First-principles data

| Formula | Space group | Functional | Calculated band gap [eV] |
|---|---|---|---|
| Ga₃BAs₄ | R3m | r2SCAN0 | 1.56 |
| K₂MgHfTe₄ | I4̄2m | HSE06 | 2.60 |